Within r²SCAN, ZrS2 [Fd-3m, cubic] is found to have a mean atomic volume of 23.9 A^3/atom.
Within r²SCAN, Sr3Au4Ga4 [Immm, orthorhombic] is found to have a bulk elastic modulus of 63 GPa.
CaCu3Mn3RuO12 [R-3, rhombohedral] was studied in r²SCAN, where its largest atomic magnetic moment equals 2.43 μB, its saturation magnetic polarisation J_s equals 0.51 T, its magnitude of the spin polarization at the Fermi level equals 30 % and its FM stabilisation energy against the most favourable competing order equals 8 meV per magnetic atom.
tetragonal BaTiO3 was studied in DD-r2SCANH with spin-orbit coupling, where its DD-r2SCANH minimum direct gap minus fundamental gap equals 0.41 eV.
NbPd15Se32 [P1, triclinic] was studied in r²SCAN, where its bulk elastic modulus equals 49 GPa.
Within r2SCAN+D4, the (001) surface of Ag4Ta7(PF6)F42 [P1] is found to have a surface energy σ of 0.15 J m-2.
Within PBEsol, ErAl2Si2 [P-3m1, trigonal] is found to have a mean atomic volume of 19.3 A^3/atom.
Experimentally, FeP4 (monoclinic, P21/c) has a band gap of 0.32 eV (300 K, thermal gap, twice the resistivity activation energy, resistivity vs temperature). Within HSE06, beta-FeP4 [C2/c] is found to have a calculated band gap of 1.73 eV.